Simulation summary

When Y3IrO6 (space group R-3) is calculated with derived from G₀W₀@HSE06, the G0W0 correction to the HSE06 band gap is 0.81 eV.
When Cd4Se3S (space group P-43m) is calculated with derived from G₀W₀@HSE06, the G0W0 correction to the HSE06 band gap is 0.43 eV.
When Ag4Bi2O5 (space group Pnna) is calculated with derived from G₀W₀@HSE06, the G0W0 correction to the HSE06 band gap is 0.29 eV.
We ran derived from G₀W₀@HSE06 on Ta2O5 (space group C2) and found that its G0W0 correction to the HSE06 band gap is 0.46 eV.